Calculated properties

Task: estimate the r²SCAN result for Ca4P6N12Te (I-43m, No. 217) (metal: Al, role: anode).
Answer: mean discharge potential against aluminum with a lower cut-off of 0.05 V 0.65 V, Al storage capacity down to 0.05 V 2004 mAh/g and relative volume change upon reaction with aluminum down to 0.05 V 77 %